DFT results

V_Ga near the interface of Al2O3 with the As-terminated (001) face of In0.5Ga0.5As, 5.4 Å inside the In0.5Ga0.5As from interface 1, where its top As-terminated (001) surface meets Al2O3 by HSE (remark: one site in one model; shallow levels aren't counted; the defect moves or rebonds away from this site) → sole stable charge state within the In0.5Ga0.5As band gap 1 e
As_Ga defect close to the pseudomorphic In0.5Ga0.5As-on-InP(001) interface, 8.1 Å into the In0.5Ga0.5As from interface 1, site bonded to 4 As by r²SCAN (remark: one site in one model; shallow levels aren't counted) → sole stable charge state within the In0.5Ga0.5As band gap 1 e